Relaxed structures from a DFT study of these cases:
- an O vacancy with added SH near the interface of amorphous Al2O3 on amorphous InGaZnO4
- an O vacancy near the interface of amorphous Al2O3 on amorphous InGaZnO4

They can include metastable forms and reference structures, such as a clean host or a free molecule. Learned potentials proposed many of the starting structures, and made any amorphous part.

A periodic cell (Al52Ga20HIn20O157SZn20, charge +5), relaxed in r2SCAN:
271
Lattice="11 0 0 0 11 0 0 0 25.6374" pbc="T T T"
Ga 8.291 3.714 0.311
O 7.533 9.487 0.303
O 0.244 9.931 0.258
O 5.523 7.16 0.381
In 2.563 3.952 0.495
Zn 6.938 0.277 0.737
Zn 3.567 0.529 0.679
Ga 5.675 5.33 1.011
O 8.904 5.326 1.04
In 10.897 6.147 1.14
In 3.515 7.499 1.124
In 9.388 9.105 1.068
O 5.93 3.304 1.176
O 1.363 7.727 1.158
O 3.829 5.362 1.399
O 9.118 2.654 1.618
O 3.155 2.207 1.663
Zn 0.007 2.921 1.657
O 3.274 9.891 1.71
O 0.45 0.994 1.762
Zn 1.407 9.662 1.851
O 0.902 4.529 2.186
O 5.768 0.331 2.411
O 8.713 10.673 2.424
Ga 5.706 2.174 2.541
O 9.584 7.546 2.54
O 6.367 5.703 2.794
Zn 8.39 5.836 2.878
Ga 10.291 0.377 3.02
O 4.291 7.76 3.099
Ga 2.826 2.073 3.439
Zn 8.806 2.956 3.477
O 0.279 9.761 3.47
In 4.209 9.948 3.563
O 7.093 2.2 3.792
Zn 4.919 4.808 3.829
O 0.996 6.779 3.78
O 4.559 2.792 3.886
Ga 1.288 4.94 3.968
Ga 10.638 8.009 3.99
In 7.307 10.978 4.09
O 9.336 4.629 4.216
Zn 2.831 7.189 4.248
O 1.617 3.074 4.333
In 6.016 7.412 4.311
O 2.886 0.506 4.436
O 10.05 1.522 4.441
O 3.172 5.268 4.566
O 5.933 9.486 4.593
O 7.896 6.996 5.037
Zn 1.441 10.171 4.979
O 2.88 8.907 5.124
Ga 5.826 2.571 5.393
O 8.663 10.059 5.438
O 6.164 4.402 5.456
Zn 0.117 2.949 5.589
O 10.641 8.207 5.811
O 6.684 1.048 5.933
O 0.822 4.907 5.93
In 8.278 5.08 5.915
O 5.028 6.926 6.147
In 2.791 4.089 6.313
In 9.693 0.561 6.364
Zn 2.877 0.973 6.493
O 4.25 2.454 6.55
In 8.622 8.287 6.61
Zn 0.269 6.558 6.699
O 0.7 10.781 6.666
In 3.779 8.337 6.92
O 9.787 2.614 7.013
O 1.606 2.463 7.07
Zn 5.691 5.447 7.242
O 4.133 10.519 7.243
O 9.384 6.355 7.365
O 1.706 7.696 7.624
In 6.349 10.866 7.55
Ga 0.735 9.292 7.749
O 7.416 4.448 7.758
O 7.02 8.906 7.88
O 3.997 4.561 8.033
O 8.426 0.442 8.078
In 8.092 2.569 8.438
Ga 4.426 2.658 8.462
O 6.08 1.833 8.624
In 0.304 3 8.63
O 10.087 9.079 8.617
Zn 8.572 5.517 8.966
O 4.054 8.407 9.037
Ga 3.748 10.387 9.073
O 5.846 6.17 9.246
O 1.873 9.863 9.227
O 3.31 1.32 9.313
O 9.521 3.832 9.531
In 6.164 8.175 9.624
Zn 2.228 7.75 9.654
O 10.783 1.312 9.825
Ga 4.385 5.232 9.789
O 1.742 3.839 9.938
O 5.492 10.393 9.909
In 9.292 10.858 9.88
Zn 1.44 0.457 10.132
Ga 10.031 7.913 10.1
O 8.393 7.043 10.196
O 4.565 3.455 10.335
O 0.551 6.956 10.4
Zn 6.113 1.324 10.53
O 8.049 1.472 10.562
O 3.241 6.285 10.828
Ga 2.933 2.717 10.918
O 9.826 9.383 11.283
In 9.476 2.723 11.431
In 1.153 5.239 11.473
O 2.139 1.245 11.715
O 3.091 9.103 11.849
Zn 4.672 10.253 11.817
Zn 7.987 6.252 11.944
Ga 4.119 7.455 12.02
O 5.711 8.469 11.998
O 5.899 5.849 12.134
O 5.115 1.079 12.16
O 0.077 3.633 12.246
O 8.409 4.425 12.307
O 2.791 3.855 12.545
O 10.115 1.125 12.863
S 5.728 4.579 13.027
Ga 0.937 1.198 13.097
Ga 9.775 8.944 13.075
H 2.296 3.279 13.192
O 8.259 7.804 13.17
Ga 2.107 9.129 13.405
O 0.475 8.192 13.511
O 0.718 5.567 13.637
O 3.407 7.016 13.606
Ga 6.056 1.179 13.672
Ga 6.631 8.512 13.726
O 7.627 2.071 13.818
Zn 3.618 5.072 13.8
Al 8.055 3.772 13.868
Al 0.151 3.954 14.04
O 1.487 10.743 14.049
O 6.37 10.324 14.189
O 1.248 2.568 14.271
O 6.697 4.902 14.393
O 9.524 9.926 14.568
In 9.324 1.025 14.848
O 9.545 3.601 14.759
Al 0.576 6.89 14.752
O 3.074 9.128 15.046
O 5.895 7.556 15.202
O 5.369 1.436 15.42
Al 3.593 7.469 15.467
O 4.115 5.708 15.63
O 1.948 6.723 15.792
Al 2.034 10.409 15.797
O 3.121 3.454 15.851
Al 5.833 5.692 15.882
O 10.26 7.246 15.859
Al 6.245 10.946 15.913
Al 9.904 9.044 16.049
Al 1.473 2.492 16.101
O 0.682 4.24 16.08
O 7.93 0.237 16.296
O 2.377 1.016 16.346
Al 2.412 5.05 16.294
O 10.652 1.834 16.413
Al 4.609 2.715 16.478
O 0.505 9.692 16.473
Al 9.892 3.503 16.641
O 8.305 8.415 16.573
O 5.824 4.051 16.736
O 8.841 4.985 16.843
O 5.51 9.67 16.792
Al 8.918 6.735 16.943
Al 6.586 8.238 16.928
O 8.164 2.662 17.219
O 6.827 6.391 17.239
O 4.002 7.624 17.369
Al 7.369 4.148 17.575
O 2.771 10.102 17.648
Al 7.961 1.058 17.864
O 4.322 1.936 18.007
O 2.565 5.2 18.027
Al 4.242 9.272 17.952
O 1.571 2.592 18.091
Al 2.675 1.038 18.23
Al 1.062 9.544 18.196
O 10.3 3.469 18.489
O 6.478 0.456 18.597
Al 2.904 6.841 18.55
O 1.499 7.876 18.639
Al 10.928 1.759 18.685
O 6.693 8.388 18.733
O 10.332 9.042 18.723
O 0.96 0.225 18.848
O 9.399 0.745 18.796
Al 1.216 4.258 18.782
O 8.986 6.761 18.811
O 0.124 5.67 18.93
Al 7.169 6.693 19.113
O 7.574 4.714 19.243
Al 9.494 4.919 19.289
Al 10.849 7.387 19.299
Al 5.149 1.419 19.539
O 4.567 9.399 19.668
Al 9.512 10.239 19.721
Al 6.355 9.849 19.876
O 3.389 0.797 19.957
O 3.586 6.681 20.168
O 6.045 2.783 20.437
O 6.053 6.279 20.39
O 0.446 1.934 20.468
O 1.885 4.221 20.464
O 8.01 10.035 20.492
Al 0.955 0.211 20.759
Al 6.16 4.538 20.849
O 1.935 9.7 20.784
O 5.737 0.344 20.929
O 9.723 4.775 21.005
O 0.049 7.417 21.044
Al 3.668 10.267 21.017
Al 2.96 5.419 21.213
Al 4.989 7.494 21.233
O 10.406 10.441 21.165
O 6.251 8.744 21.53
Al 1.273 2.963 21.572
O 4.409 4.495 21.713
Al 6.677 1.658 21.8
Al 1.611 8.179 21.812
Al 0.051 5.774 21.917
O 3.576 8.483 22.026
O 1.83 6.318 22.231
Al 7.64 9.628 22.178
O 8.296 2.373 22.257
O 7.179 4.834 22.332
Al 8.867 4.201 22.482
O 1.025 0.469 22.555
O 2.661 2.451 22.576
O 0.397 3.992 22.671
O 3.892 10.972 22.762
Al 4.154 3.268 22.947
Al 10.609 10.261 22.933
O 5.08 6.736 23.042
O 9.085 9.079 23.048
O 7.14 0.151 23.076
O 5.603 2.263 23.14
O 9.76 5.931 23.168
Al 2.484 0.834 23.347
O 0.763 8.868 23.306
Al 6.508 5.845 23.634
Al 5.408 0.008 23.719
Al 4.125 8.134 23.663
Al 9.247 7.463 23.813
Al 8.654 1.651 23.863
O 10.016 0.551 24.219
O 9.311 3.528 24.246
O 7.523 7.213 24.183
O 5.38 9.272 24.25
Al 0.083 3.94 24.377
O 4.079 3.497 24.696
O 2.83 8.078 24.807
O 2.15 0.504 25
Al 5.736 2.702 25.043
O 6.563 4.664 24.997
Al 1.027 8.41 25.041
O 7.502 1.996 25.203
O 0.995 5.174 25.22
Al 6.532 8.305 25.183
O 5.222 0.867 25.292
O 10.245 7.675 25.266
O 0.644 2.6 25.374
Al 0.45 0.765 25.523

A periodic cell (Al52Ga20HIn20O157SZn20, charge +3), relaxed in r2SCAN:
271
Lattice="11 0 0 0 11 0 0 0 25.6374" pbc="T T T"
O 0.26 9.915 0.249
Ga 8.294 3.719 0.302
O 7.558 9.48 0.289
O 5.558 7.15 0.4
In 2.559 3.932 0.487
Zn 6.929 0.259 0.724
Zn 3.574 0.521 0.69
Ga 5.669 5.31 1.026
O 8.91 5.325 1.048
In 10.912 6.135 1.149
In 3.531 7.501 1.107
O 1.371 7.714 1.14
In 9.405 9.091 1.082
O 5.918 3.283 1.178
O 3.82 5.365 1.349
O 9.1 2.658 1.623
O 3.119 2.197 1.653
Zn 10.993 2.894 1.652
O 3.303 9.836 1.661
O 0.423 0.97 1.756
Zn 1.429 9.649 1.851
O 0.905 4.495 2.169
O 5.779 0.309 2.38
O 8.742 10.633 2.456
Ga 5.744 2.147 2.553
O 9.594 7.53 2.554
O 6.368 5.645 2.816
Zn 8.407 5.805 2.902
Ga 10.318 0.338 3.062
O 4.3 7.715 3.084
Ga 2.82 2.036 3.444
Zn 8.804 2.908 3.498
O 0.315 9.73 3.481
In 4.222 9.906 3.548
O 0.997 6.736 3.724
O 7.106 2.133 3.819
O 4.562 2.74 3.872
Zn 4.95 4.749 3.911
Ga 1.297 4.895 3.956
Ga 10.667 7.983 4.003
In 7.328 10.941 4.12
O 9.311 4.585 4.242
Zn 2.833 7.135 4.216
O 2.885 0.422 4.308
O 1.594 3.03 4.335
In 6.029 7.358 4.302
O 10.056 1.486 4.476
O 5.977 9.418 4.513
O 3.17 5.218 4.563
Zn 1.512 10.167 4.984
O 7.905 6.951 5.06
O 2.884 8.83 5.109
Ga 5.728 2.469 5.44
O 6.138 4.289 5.505
O 8.695 10.051 5.488
Zn 0.072 2.968 5.609
O 10.65 8.171 5.824
O 6.58 0.941 5.936
O 0.8 4.911 5.885
In 8.255 5.032 5.952
O 5.038 6.826 6.121
In 9.708 0.555 6.437
In 2.754 4.085 6.351
O 4.101 2.371 6.513
In 8.628 8.262 6.648
Zn 0.243 6.517 6.735
O 0.772 10.76 6.697
Zn 2.67 0.91 6.836
In 3.794 8.231 6.908
O 9.691 2.631 7.014
O 1.464 2.555 7.124
O 4.149 10.351 7.181
Zn 5.64 5.378 7.311
O 9.371 6.32 7.41
O 1.715 7.614 7.621
In 6.3 10.817 7.622
O 7.398 4.447 7.784
Ga 0.741 9.216 7.759
O 7.023 8.853 7.918
O 8.382 0.435 8.114
O 3.973 4.492 8.089
Ga 4.284 2.563 8.432
In 8.025 2.566 8.472
O 6.007 1.858 8.579
O 10.064 9.064 8.583
In 0.191 3.067 8.695
O 3.108 1.093 8.912
Zn 8.478 5.542 9.034
O 4.113 8.318 9.04
Ga 3.738 10.236 9.024
O 1.851 9.727 9.248
O 5.838 6.077 9.252
O 9.423 3.843 9.601
O 10.782 1.276 9.732
Zn 2.252 7.652 9.667
In 6.219 8.079 9.68
O 5.442 10.465 9.852
In 9.249 10.916 9.94
Zn 1.462 0.447 9.99
O 1.606 3.941 10.003
Ga 4.459 5.077 9.988
Ga 9.988 7.953 10.107
O 4.299 3.141 10.26
O 8.345 7.092 10.253
O 0.486 6.968 10.406
Zn 5.996 1.412 10.518
O 7.973 1.532 10.574
O 3.234 6.295 10.822
Ga 2.683 2.855 11.082
O 9.84 9.434 11.286
O 2.075 1.234 11.638
In 9.335 2.798 11.551
In 1.023 5.318 11.564
O 3.118 9.109 11.795
Zn 4.624 10.345 11.796
Ga 4.244 7.477 11.976
O 5.744 8.709 11.995
S 5.57 4.707 12.108
Zn 8.012 6.367 12.144
O 5.083 1.141 12.195
O 5.989 6.331 12.188
O 0.078 3.564 12.273
O 8.504 4.557 12.415
O 2.694 3.897 12.683
O 10.065 1.1 12.838
Ga 0.895 1.17 13.06
Ga 9.818 9.061 13.107
O 8.293 7.971 13.233
H 2.249 3.315 13.369
Ga 2.17 9.078 13.368
O 3.433 7.062 13.54
O 0.49 8.218 13.522
Zn 3.93 5.094 13.617
Ga 6.061 1.268 13.679
O 0.506 5.591 13.655
Ga 6.615 8.601 13.724
O 7.604 2.21 13.756
Al 7.996 3.951 13.975
O 1.537 10.726 13.981
Al 0.115 3.928 14.078
O 6.404 10.418 14.21
O 1.203 2.511 14.291
O 9.594 10.026 14.62
In 9.288 1.128 14.848
O 9.535 3.521 14.827
O 7.14 5.158 14.785
Al 0.567 6.915 14.772
O 3.112 9.131 15.031
O 5.827 7.672 15.22
O 5.395 1.502 15.44
Al 3.691 7.464 15.381
O 4.194 5.671 15.494
O 2.01 6.708 15.714
Al 2.055 10.403 15.737
Al 5.919 5.694 15.839
Al 6.249 0.003 15.917
O 3.134 3.424 15.857
O 10.274 7.282 15.905
Al 1.5 2.479 16.112
O 0.71 4.23 16.059
Al 9.922 9.085 16.075
Al 2.477 5.044 16.213
O 7.929 0.315 16.306
O 2.389 0.99 16.335
O 10.678 1.824 16.498
Al 4.632 2.755 16.509
O 0.556 9.688 16.454
O 8.304 8.469 16.559
Al 9.924 3.501 16.683
O 5.777 4.099 16.849
O 5.526 9.738 16.824
Al 8.882 6.765 16.926
Al 6.582 8.279 16.906
O 8.984 5.009 17.068
O 6.893 6.429 17.245
O 8.179 2.715 17.265
O 4.041 7.612 17.345
Al 7.373 4.214 17.562
O 2.807 10.103 17.666
Al 7.975 1.102 17.885
O 4.344 1.909 18.007
O 2.582 5.201 17.965
Al 4.266 9.258 17.954
O 1.626 2.58 18.088
Al 2.705 1.017 18.215
Al 1.1 9.549 18.168
O 10.382 3.465 18.52
Al 2.915 6.835 18.503
O 6.514 0.476 18.638
Al 10.965 1.745 18.643
O 1.519 7.883 18.616
Al 1.226 4.262 18.735
O 6.692 8.425 18.724
O 10.353 9.069 18.684
O 0.983 0.215 18.843
O 9.414 0.758 18.807
O 8.997 6.828 18.837
O 0.153 5.695 18.904
Al 7.189 6.74 19.114
Al 9.507 4.954 19.197
O 7.552 4.747 19.261
Al 10.853 7.404 19.264
Al 5.162 1.427 19.544
O 4.584 9.391 19.682
Al 9.529 10.245 19.707
Al 6.372 9.875 19.87
O 3.406 0.796 19.966
O 3.591 6.687 20.133
O 6.058 2.791 20.437
O 1.895 4.226 20.432
O 6.068 6.318 20.391
O 0.472 1.917 20.459
O 8.031 10.03 20.491
Al 0.972 0.206 20.75
Al 6.213 4.561 20.796
O 1.952 9.697 20.786
O 5.747 0.351 20.945
O 9.723 4.799 20.945
O 0.061 7.437 21.015
Al 3.678 10.271 21.015
Al 2.974 5.421 21.175
Al 4.993 7.518 21.208
O 10.423 10.429 21.157
Al 1.283 2.972 21.539
O 6.258 8.762 21.543
O 4.42 4.503 21.689
Al 6.687 1.674 21.795
Al 1.619 8.172 21.794
Al 0.047 5.782 21.857
O 3.584 8.472 22.023
O 8.315 2.37 22.244
O 1.83 6.306 22.196
Al 7.655 9.633 22.175
O 7.201 4.833 22.314
Al 8.899 4.206 22.439
O 1.039 0.45 22.556
O 2.663 2.46 22.564
O 0.369 3.977 22.639
O 3.897 10.969 22.764
Al 4.165 3.279 22.926
Al 10.623 10.253 22.924
O 5.097 6.731 23.043
O 9.095 9.074 23.044
O 7.157 0.154 23.082
O 5.615 2.274 23.133
O 9.775 5.937 23.13
Al 2.492 0.842 23.344
O 0.768 8.85 23.298
Al 6.522 5.831 23.622
Al 4.141 8.121 23.655
Al 5.418 10.996 23.709
Al 9.262 7.456 23.802
Al 8.657 1.648 23.854
O 10.02 0.543 24.21
O 9.309 3.536 24.236
O 7.54 7.197 24.178
O 5.392 9.261 24.254
Al 0.083 3.93 24.355
O 4.079 3.489 24.679
O 2.839 8.059 24.787
O 2.158 0.51 24.999
Al 5.735 2.696 25.037
O 6.568 4.652 24.998
Al 1.035 8.393 25.033
O 7.507 1.992 25.195
O 0.991 5.16 25.206
Al 6.553 8.29 25.181
O 5.222 0.861 25.275
O 10.25 7.661 25.263
O 0.628 2.586 25.361
Al 0.452 0.751 25.519

A periodic cell (Al52Ga20HIn20O157SZn20, charge +5), relaxed in r2SCAN:
271
Lattice="11 0 0 0 11 0 0 0 25.6374" pbc="T T T"
Ga 8.284 3.722 0.319
O 7.535 9.49 0.298
O 0.245 9.931 0.252
O 5.523 7.155 0.377
In 2.558 3.947 0.51
Zn 6.948 0.28 0.748
Zn 3.573 0.529 0.693
Ga 5.668 5.327 1.018
O 8.907 5.329 1.044
In 3.515 7.504 1.121
In 9.389 9.108 1.067
O 5.93 3.301 1.18
In 10.902 6.149 1.153
O 1.363 7.732 1.155
O 3.824 5.366 1.395
O 9.11 2.654 1.618
O 3.153 2.202 1.678
Zn 10.998 2.916 1.661
O 3.276 9.886 1.712
O 0.443 0.99 1.762
Zn 1.407 9.666 1.851
O 0.907 4.516 2.183
O 5.764 0.328 2.408
O 8.712 10.676 2.42
Ga 5.703 2.171 2.546
O 9.585 7.549 2.534
O 6.366 5.694 2.795
Zn 8.392 5.838 2.885
Ga 10.291 0.37 3.027
O 4.296 7.755 3.092
Ga 2.827 2.059 3.457
Zn 8.801 2.947 3.482
O 0.283 9.76 3.47
In 4.204 9.942 3.575
O 7.091 2.187 3.795
Zn 4.925 4.8 3.845
O 0.988 6.764 3.75
O 4.559 2.784 3.893
Ga 1.283 4.929 3.968
Ga 10.643 8.006 3.983
In 7.307 10.978 4.094
O 9.342 4.621 4.212
Zn 2.823 7.174 4.217
O 1.614 3.066 4.34
In 6.021 7.406 4.301
O 10.05 1.52 4.444
O 2.889 0.496 4.452
O 3.169 5.26 4.561
O 5.942 9.477 4.581
O 7.907 6.985 5.015
Zn 1.444 10.17 4.988
O 2.865 8.881 5.107
Ga 5.813 2.557 5.408
O 8.675 10.062 5.431
O 6.169 4.386 5.453
Zn 0.113 2.95 5.597
O 10.644 8.199 5.801
O 6.696 1.049 5.949
O 0.82 4.912 5.924
In 8.283 5.072 5.91
O 5.041 6.897 6.134
In 2.788 4.079 6.31
In 9.697 0.564 6.371
Zn 2.874 0.959 6.568
O 4.24 2.447 6.558
In 8.628 8.282 6.591
Zn 0.268 6.559 6.703
O 0.711 10.782 6.678
In 3.777 8.297 6.895
O 9.772 2.624 7.012
O 1.583 2.484 7.086
Zn 5.687 5.419 7.24
O 4.172 10.449 7.188
O 9.38 6.354 7.364
O 1.703 7.688 7.626
In 6.354 10.851 7.555
O 7.414 4.446 7.748
Ga 0.751 9.297 7.774
O 7.035 8.888 7.862
O 3.987 4.549 8.037
O 8.43 0.442 8.083
In 8.076 2.567 8.429
Ga 4.383 2.636 8.494
O 6.064 1.845 8.644
In 0.285 3.052 8.635
O 10.093 9.088 8.623
Zn 8.544 5.529 8.962
O 4.072 8.375 9.015
Ga 3.771 10.33 9.024
O 3.29 1.213 9.127
O 5.855 6.139 9.25
O 1.879 9.85 9.241
O 9.492 3.846 9.532
In 6.186 8.149 9.603
Zn 2.221 7.749 9.655
O 10.813 1.337 9.824
Ga 4.363 5.237 9.781
O 5.514 10.37 9.884
In 9.334 10.875 9.875
Zn 1.551 0.587 9.992
O 1.692 3.906 9.966
Ga 10.017 7.928 10.105
O 8.376 7.055 10.197
O 4.481 3.445 10.354
O 0.534 6.976 10.425
Zn 6.127 1.3 10.527
O 8.061 1.466 10.561
O 3.252 6.327 10.807
Ga 2.853 2.932 11.117
O 9.797 9.391 11.29
In 9.461 2.739 11.418
In 1.102 5.283 11.538
O 2.176 1.311 11.673
O 3.096 9.127 11.84
Zn 4.679 10.257 11.781
Zn 7.995 6.261 11.952
Ga 4.121 7.48 12
O 5.72 8.479 12.004
O 5.912 5.855 12.134
O 5.132 1.068 12.157
O 0.058 3.604 12.278
O 8.404 4.431 12.309
O 2.646 4.016 12.627
O 10.119 1.125 12.861
Ga 0.93 1.182 13.002
S 5.732 4.584 13.018
Ga 9.766 8.956 13.079
O 8.261 7.802 13.19
Ga 2.121 9.153 13.397
O 0.48 8.25 13.53
O 0.472 5.647 13.626
O 3.412 7.059 13.595
Ga 6.052 1.155 13.679
H 2.056 3.093 13.67
Ga 6.627 8.512 13.729
O 7.618 2.059 13.809
Zn 3.635 5.11 13.761
Al 8.034 3.763 13.858
O 1.516 10.791 14.024
Al 0.094 4 14.05
O 1.324 2.593 14.221
O 6.382 10.319 14.214
O 6.693 4.899 14.397
O 9.509 9.933 14.576
In 9.31 1.024 14.833
O 9.516 3.576 14.763
Al 0.538 6.941 14.762
O 3.058 9.146 15.056
O 5.877 7.555 15.207
O 5.373 1.433 15.432
Al 3.59 7.48 15.447
O 4.107 5.708 15.611
O 1.942 6.715 15.745
Al 2.02 10.431 15.785
O 3.113 3.446 15.876
Al 5.823 5.691 15.876
O 10.268 7.291 15.914
Al 6.255 10.947 15.935
O 0.683 4.236 16.017
Al 1.476 2.507 16.145
Al 9.878 9.078 16.076
O 7.944 0.241 16.311
O 10.672 1.851 16.346
Al 2.421 5.06 16.269
O 2.373 1.028 16.351
Al 4.608 2.71 16.485
O 0.491 9.733 16.471
Al 9.87 3.493 16.634
O 8.277 8.421 16.57
O 5.816 4.051 16.738
O 8.848 4.997 16.837
O 5.502 9.673 16.8
Al 8.908 6.749 16.947
Al 6.563 8.23 16.929
O 8.166 2.675 17.214
O 6.82 6.381 17.239
O 3.985 7.629 17.358
Al 7.366 4.166 17.566
O 2.761 10.117 17.654
Al 7.962 1.073 17.871
Al 4.228 9.276 17.949
O 4.314 1.937 18.016
O 2.546 5.213 18.007
O 1.561 2.601 18.099
Al 2.674 1.035 18.24
Al 1.053 9.56 18.19
O 10.3 3.471 18.477
Al 2.891 6.85 18.544
O 6.477 0.468 18.588
O 1.486 7.887 18.623
Al 10.93 1.774 18.735
O 6.68 8.38 18.735
O 10.319 9.057 18.711
O 9.402 0.766 18.804
Al 1.218 4.274 18.788
O 8.981 6.769 18.813
O 0.955 0.237 18.861
O 0.118 5.675 18.93
Al 7.163 6.688 19.116
O 7.579 4.716 19.238
Al 9.489 4.924 19.287
Al 10.839 7.396 19.291
Al 5.147 1.422 19.544
O 4.56 9.405 19.662
Al 9.51 10.252 19.724
Al 6.349 9.844 19.874
O 3.38 0.804 19.968
O 3.578 6.683 20.159
O 6.043 2.782 20.444
O 6.043 6.269 20.389
O 0.447 1.941 20.493
O 1.889 4.225 20.464
O 8.005 10.04 20.487
Al 0.962 0.211 20.772
O 1.936 9.699 20.784
O 5.73 0.341 20.922
Al 6.147 4.534 20.863
O 9.725 4.77 21.001
O 0.046 7.422 21.035
Al 3.671 10.269 21.022
Al 2.958 5.427 21.215
Al 4.987 7.49 21.234
O 10.405 10.449 21.168
O 6.252 8.739 21.52
Al 1.28 2.976 21.585
O 4.4 4.496 21.718
Al 6.673 1.651 21.811
Al 1.608 8.182 21.812
Al 0.045 5.781 21.916
O 3.579 8.483 22.024
O 1.825 6.325 22.228
Al 7.635 9.629 22.175
O 8.295 2.374 22.261
O 7.176 4.837 22.335
Al 8.864 4.208 22.482
O 1.031 0.461 22.565
O 2.661 2.452 22.585
O 0.403 4.007 22.677
O 3.894 10.973 22.767
Al 10.605 10.263 22.939
Al 4.151 3.272 22.959
O 5.078 6.733 23.039
O 9.081 9.082 23.045
O 7.122 0.146 23.066
O 5.603 2.273 23.144
O 9.75 5.938 23.158
O 0.757 8.866 23.304
Al 2.488 0.834 23.357
Al 6.506 5.847 23.642
Al 4.123 8.129 23.663
Al 5.405 10.998 23.731
Al 9.244 7.467 23.814
Al 8.67 1.676 23.873
O 10.017 0.557 24.219
O 9.313 3.534 24.246
O 7.521 7.216 24.183
O 5.377 9.265 24.253
Al 0.086 3.947 24.384
O 4.076 3.496 24.706
O 2.826 8.076 24.801
O 2.156 0.508 25.01
Al 5.735 2.699 25.048
O 6.565 4.664 25.003
Al 1.024 8.408 25.04
O 7.504 1.999 25.202
O 0.995 5.18 25.225
Al 6.532 8.304 25.189
O 5.224 0.866 25.295
O 10.244 7.675 25.265
O 0.643 2.601 25.375
Al 0.453 0.766 25.528
